DFT results

Task: estimate the r²SCAN result for a Zn atom (neighbours O at 1.86, 1.92 and 1.97 Å; nearest metal Zn at 2.84 Å; 1.97 Å from the defect) at an O vacancy (charge +1; the missing O was bonded to 1 Ga and 3 Zn; nearest metals Zn at 1.9 Å, Zn at 2.0 Å, Zn at 2.1 Å, Ga at 2.1 Å and Ga at 3.2 Å) in a-Ga-Zn-O (cation ratio Ga:Zn = 1:1) (remark: not checked against measurements; a learned potential made the glass; the isotropic part lacks core polarization; this form is never the stable one in HSE06).
Answer: ⁶⁷Zn isotropic hf coupling 41.1 MHz, principal ⁶⁷Zn HFCC (smallest in magnitude) 35.6 MHz, principal ⁶⁷Zn hyperfine coupling constant of intermediate magnitude 38.8 MHz and ⁶⁷Zn hyperfine principal value (largest in magnitude) 49.0 MHz

Task: estimate the rev-vdW-DF2//r2SCAN+rVV10 result for the reaction [C6H17N2Si]* + MoCp2H2 → H* + [C6H17N2Si]MoH(C5H5)2* (MoCp2H2 = bis(cyclopentadienyl)dihydridomolybdenum) at a full inhibitor layer of bis(dimethylamino)dimethylsilane (bound by SiMe2(NMe2)2 → SiC6H17N2* + ½ H2; 2.0 per nm²) on clean Mo(110) surface (1.54 nm² cell) (remark: not checked against measurements; a structure isn't fully relaxed; from a constrained structure, not a true saddle; other bonds change too).
Answer: ETS relative to the separated reactants 2.45 eV and surface reaction barrier starting from the adsorbed state 3.07 eV

Task: estimate the r²SCAN result for a He interstitial defect in zinc-blende Si0.5Ge0.5 (F-43m) (an ordered alloy, in the lowest form on its migration path) (remark: a rival form or path lies close; not checked against measurements).
Answer: relaxation volume ΔV_rel of the 0 charge state 4.4 Å3

Task: estimate the PBEsol on r2SCAN geometries result for the recoil ejection of F from the surface of α-quartz SiO2(0001) with 9.7 F per nm² (kick along the outward normal to the F atom, which has 1 F-Si bond to the surface and is outermost, 1.44 nm² cell at 0 K) (remark: not checked against measurements).
Answer: neutral F removal energy at frozen geometry 7.32 eV

Task: estimate the optB88-vdW//rev-vdW-DF2 result for the reaction Ru(C6H6)(chd)* → Ru(chd)* + C6H6* on Ru/Si-terminated CsCl-type RuSi(110) (chd: 1,3-cyclohexadiene) (remark: the same calculation in rev-vdW-DF2 missed its lab check; only an estimate, as no saddle converged).
Answer: energy barrier for the surface reaction from the adsorbed initial state 2.12 eV and transition-state energy referenced to the vapor-phase reactant 1.21 eV

Task: estimate the binary-encounter-Bethe (BEB) theory on Hartree-Fock orbitals with an ωB97M-V threshold result for gaseous AlH3 (name: aluminium trihydride) (remark: not checked against measurements).
Answer: total electron-impact ionization cross section at 100 eV 4.24 Å², total electron-impact ionization cross section at 200 eV 3.03 Å², total electron-impact ionization cross section at 500 eV 1.64 Å² and total electron-impact ionization cross section at 1000 eV 0.959 Å²

Q: What does binary-encounter-Bethe (BEB) theory on Hartree-Fock orbitals with an ωB97M-V threshold give for gaseous PHMe (name: hydrido(methyl)phosphorus) (remark: not checked against measurements)?
A: The total electron-impact ionization cross section at 10 eV is 0.173 Å², the total electron-impact ionization cross section at 12 eV is 0.652 Å², the total electron-impact ionization cross section at 15 eV is 1.54 Å², the total electron-impact ionization cross section at 20 eV is 3.21 Å², the total electron-impact ionization cross section at 30 eV is 5.47 Å² and the total electron-impact ionization cross section at 50 eV is 7.03 Å².

Q: What does optB88-vdW//rev-vdW-DF2 give for splitting of Ti(NH)F2* into TiF2* + NH* on the mixed nitrogen/titanium-terminated TiN(100) surface (remark: the same calculation in rev-vdW-DF2 missed its lab check; the barrier may be too low, as DFT didn't follow the whole path)?
A: The energy barrier for the surface reaction from the adsorbed initial state is 2.40 eV.

Task: estimate the ωB97M-V//ωB97X-D3(BJ) result for gaseous Ru(CO)3(NCMe) (name: (acetonitrile)tricarbonylruthenium).
Answer: Ru 4d contribution to the orbital from which the electron is removed in vertical ionisation 77 %, Ru 5s contribution to the orbital from which the electron is removed in vertical ionisation 9 %, C 2p contribution to the orbital from which the electron is removed in vertical ionisation 6 %, O 2p contribution to the orbital from which the electron is removed in vertical ionisation 6 % and r.m.s. radius of the orbital that loses an electron on vertical ionisation 1.4 Å

Task: estimate the r2SCAN+rVV10 result for the reaction N-H* + AlMe2(OiPr) → N-AlMe(OiPr)* + CH4 (first ligand exchange) on AlN (10-10) surface, NH2:Al = 1:1 and H:N = 1:1 in the top layer, NH2 on Al and H on N (0.93 nm² cell) (remark: not checked against measurements; other bonds change too).
Answer: energy of reaction between isolated reactants and isolated products -2.47 eV, energy of the adsorbed products relative to the separated reactants, before desorption -2.69 eV and ΔE_des of the gaseous product 0.22 eV

Task: estimate the HSE06 on r2SCAN geometries result for GaN:Ge (P63mc, [Ge] = 2.7×10²¹ cm⁻³, 6.25% of N sites) (periodic array of neutral dopants, at the undoped r2SCAN lattice, no spin-orbit coupling) (remark: not checked against measurements; the valence band edge is ill-defined).
Answer: calculated mean energy of the lowest majority-spin Ge p level in the gap (above the valence band edge) 0.180 eV, calculated bottom of the lowest majority-spin Ge p level in the gap (above the valence band edge) -0.080 eV, calculated top of the lowest majority-spin Ge p level in the gap (above the valence band edge) 0.370 eV, filling of the lowest majority-spin Ge p level in the gap 100 % and share on Ge of the lowest majority-spin Ge p level in the gap 31 %

Q: What does ωB97M-V//r2SCAN+rVV10 give for hexafluorobutadiene adsorbed on bare Ge(100), with buckled dimers (p(2×2)) (coverage 0.78 per nm², intact) (remark: the same calculation in r2SCAN+rVV10 missed its lab check)?
A: The ΔE_ads (negative means binding) is -2.28 eV.

Task: estimate the HSE06 result for N on O's site in amorphous In-Ga-Zn oxide (In:Ga:Zn = 4:1:1) (at an O site originally bonded to Ga at 1.85 Å, Ga at 1.87 Å, In at 2.13 Å) (remark: a learned potential made the glass; not checked against measurements, and a related check on crystals missed; one site in one model).
Answer: O vacancy filling energy relative to ½N2 (q = 0 empty, q = -1 filled, EF at the CBM, negative if exothermic) 0.62 eV and O vacancy filling energy relative to ½N2 (q = +2 empty, q = -1 filled, EF at the CBM, negative if exothermic) 1.34 eV

Task: estimate the r²SCAN result for an O atom (bonded to 1 In and 3 Zn; 3.54 Å from the defect) at an O vacancy (charge 0; the missing O was bonded to 2 In and 2 Zn; nearest metals Zn at 1.6 Å, In at 2.0 Å, Zn at 2.2 Å, In at 2.6 Å and Zn at 2.7 Å) in amorphous In-Zn oxide (In:Zn = 1:3) (remark: not checked against measurements; a learned potential made the glass; it may ionize in a larger cell; with the core hole its sign may differ).
Answer: initial-state O 1s binding energy relative to the average for oxygen in the defect-free film -0.04 eV and O 1s BE shift (initial state only, same atom, defective minus pristine) 0.09 eV

Q: What does LDA give for wurtzite-structure AlN with 6.25% cation-site occupancy by zirconium and 2.08% charge-compensating metal-site vacancies ((0001) film at +1% biaxial strain, one quasi-random Al44Zr3N48 cell) (remark: the same calculation in r2SCAN+rVV10 missed its lab check)?
A: The basal-plane high-frequency permittivity ε∞,11, 3 ∥ c is 4.77 and the out-of-plane optical dielectric constant (parallel to c) is 5.02.

Task: estimate the PBEsol with a finer k-mesh on r2SCAN+rVV10 geometries result for a w-Al0.67Sc0.33N(0001) capacitor (Pt(111) electrodes, shorted, V = 0) (8 cation planes thick, ordered alloy with zigzag chains of the rarer cation, fcc Pt strained to fit the film, abrupt single-domain model, with Si in place of all the outermost cations at its top interface, at the bottom electrode) (remark: the same calculation in r2SCAN+rVV10 missed its lab check; an electrode reconstructed; includes any change in the interface's bonding).
Answer: electron barrier with polarization pointing away from the electrode minus that with it pointing toward the electrode -0.37 eV

Q: What does r2SCAN+rVV10 give for a shorted capacitor of wurtzite AlN (0001) between V(110) electrodes (8 cation planes thick, bcc V strained to fit the film, abrupt single-domain model, at the interface that the polarization points away from) (remark: not checked against measurements)?
A: The interface distance d from the film's terminal cations to the electrode's first atomic layer is 2.50 Å, the out-of-plane buckling of the electrode's atomic layer adjacent to the film is 0.27 Å, the Bader charge summed over the near half of the electrode, per interface area is 5.69 e/nm², the average atoms-in-molecules (AIM) charge q(N) of the film's outermost nitrogen is -2.26 e and the height of the film's outermost N atom relative to its last cation plane is 0.74 Å.

Task: estimate the r2SCAN+rVV10 result for a free-standing (100) film of 6 cation layers cut from polar orthorhombic (Pca21) HfO2 (polar axis c, 1×2 cell, bare, doped with 2 La for Hf and 1 O vacancy per 51 Å² cell, dopants in the middle layers) (remark: not checked against measurements; the doped film is only metastable).
Answer: ⟨ECoN⟩ of La 6.0, ⟨d_bond⟩ of La 2.380 Å, average Bader effective charge of La 2.11 e, shortest La–La distance 3.46 Å, shortest La–V_O distance 2.03 Å and avg. bond-vector change (far from dopants) 0.15 Å

Q: What does transition-state theory with Eckart tunneling on ωB97M-V//ωB97X-D3(BJ) give for the gas-phase protolysis Ni(CH2CHCH2)Cp + CH3OH → Ni(CH3O)Cp + CH3CHCH2 (remark: this method missed its lab check on rates; needs a change of spin, so may be far slower)?
A: The log10 of the per-collision reaction probability at 100 °C for the triplet pathway in the high-pressure limit is -11.9, the log10 of the per-collision reaction probability at 200 °C for the triplet pathway in the high-pressure limit is -10.3, the log10 of the per-collision reaction probability at 300 °C for the triplet pathway in the high-pressure limit is -9.2 and the log10 of the per-collision reaction probability at 400 °C for the triplet pathway in the high-pressure limit is -8.4.

Task: estimate the r2SCAN on r2SCAN+rVV10 geometries result for reacted trisilylamine (split into H7NSi3 (on Ni and Si), H (on Si) and H (on Ni)) on pristine (010) facet of Pnma NiSi (smallest lattice constant b) (coverage 0.89 per nm²) (remark: the thin slab distorts; the surface is metastable, as it has a lower form; other products may be lower).
Answer: work function after adsorption 4.37 eV

Q: What does PBEsol on r2SCAN+rVV10 geometries give for perovskite SrHfO3 with 1 Hf replaced by Nb and 1 O by N in a supercell of 8 formula units (lowest arrangement found, stress-free, space group P1, pseudocubic axes a ≤ b ≤ c) (remark: not checked against measurements)?
A: The ⟨Z*aa⟩ of N is -1.91 e, the average Z*bb(N) is -1.91 e and the ⟨Z*cc⟩ of N is -5.44 e.

Task: estimate the transition-state theory with Eckart tunneling on ωB97M-V//ωB97X-D3(BJ) result for the vapor-phase abstraction reaction of ZrCl4 with hydrogen atoms producing ZrCl3 and HCl (remark: not checked against measurements).
Answer: base-10 logarithm of the high-pressure-limit probability of reaction per collision at 100 °C -7.3, base-10 logarithm of the high-pressure-limit probability of reaction per collision at 200 °C -6.0, base-10 logarithm of the high-pressure-limit probability of reaction per collision at 300 °C -5.2 and base-10 logarithm of the high-pressure-limit probability of reaction per collision at 400 °C -4.6

Task: estimate the PBEsol on HSE06 geometries result for a vacancy of O next to a vacancy of O in hexagonal La2O3 (P-3m1) (charge -2, spin 1, on the O site with 6 La at a mean 2.73 Å and the O site with 4 La at a mean 2.39 Å, about Cs symmetry, nucleus: La with 6 O at 2.35 to 2.77 Å, 3.74 Å from the atom with the most spin) (remark: hardly checked against measurements for such a metal; the orbital term is left out, and may be large; the isotropic part lacks core polarization).
Answer: isotropic HFCC for lanthanum-139 45.9 MHz and axial component T of the ¹³⁹La A-tensor (A∥ = a_iso + 2T) 5.98 MHz

Q: What does DD-PBE0 give for diffusion of the pair of substitutional As and a vacancy on Si sites along the Σ5 (310)[001] symmetric tilt grain boundary in diamond-cubic Si (charge 0) (remark: not checked against measurements)?
A: The segregation energy ΔE_seg measured from the same defect in the bulk Si lattice (negative = attractive) is -1.01 eV.

Q: What does ωB97M-V//ωB97X-D3(BJ) give for the reactant complex of the gas-phase silylation RuF5 + SiH4 → Ru(SiH3)F4 + HF (quartet) (remark: not checked against measurements)?
A: The ΔH_298 with respect to the isolated reactants is -68.7 kJ/mol.

Task: estimate the rev-vdW-DF2 result for one Pt atom on free-standing monolayer 1H-TaS2 with one S vacancy in the upper face (where it lands from above) (remark: the same calculation in r2SCAN+rVV10 missed its lab check).
Answer: out-of-plane position relative to the sheet centre plane 1.58 Å

Q: What does r2SCAN+rVV10 with HSE06 band edges give for a N-for-S substitution in hexagonal cadmium sulfide (with the pure elements as reservoirs) (remark: not checked against measurements)?
A: The formation energy for EF in the middle of the band gap is 3.64 eV and the equilibrium charge state for a mid-gap Fermi level is -1 e.

Task: estimate the r2SCAN+rVV10 result for the Si2H6 adsorption complex on OH-covered amorphous HfO2, with 6.7 OH groups/nm² (coverage 0.84 per nm², intact) (remark: one small patch, and a learned potential made the glass).
Answer: surface deformation energy 0.02 eV, deformation energy of the adsorbate 0.01 eV, interaction energy of the deformed adsorbate and surface -0.63 eV and change in nonlocal dispersion energy on adsorption -0.36 eV

Q: What does ωB97M-V without VV10//ωB97X-D3(BJ) give for gaseous ZnMe(hfac) (name: (hexafluoroacetylacetonato)(methyl)zinc) (remark: not checked against measurements)?
A: The rotationally averaged electronic polarisability in the static limit is 16.5 Å3.

Task: estimate the harmonic transition-state theory on r2SCAN+rVV10//rev-vdW-DF2 result for oxygen transfer from adsorbed HCO to the N-terminated ε-TaN(10-11) surface to form adsorbed CH (remark: the same calculation in rev-vdW-DF2 missed its lab check on barriers).
Answer: log10(kf/s⁻¹) at 200 °C 0.4, log10(kf/s⁻¹) at 300 °C 2.7, log10(kf/s⁻¹) at 400 °C 4.3 and log10 of the reverse rate constant in s⁻¹ at 300 °C, per site at unit coverages -11.3

Task: estimate the HSE06 result for F on O's site in amorphous In-Ga-Zn oxide (In:Ga:Zn = 1:1:2) (at an O site originally bonded to Ga at 1.80 Å, Ga at 1.88 Å, Zn at 1.96 Å) (remark: a learned potential made the glass; not checked against measurements; one site in one model).
Answer: E_CBM - E(+/-) -0.45 eV

Task: estimate the transition-state theory on rev-vdW-DF2 on r2SCAN+rVV10 geometries result for one NH3 molecule in amorphous silicon nitride with 20 at.% incorporated H (SiN:H, simulated as Si44N62H26) (remark: not checked against measurements; the glass is a bond-switching model; for the intact gas, which may also react with the glass; uncertain by an order of magnitude or more; a real film may be far more permeable; in some cells a lower path may be missing).
Answer: median log10 gas permeability over 5 cells (mol·m⁻¹·s⁻¹·Pa⁻¹, dilute limit, 200 °C) -36.4 and median log10 gas permeability over 5 cells (mol·m⁻¹·s⁻¹·Pa⁻¹, dilute limit, 400 °C) -30.5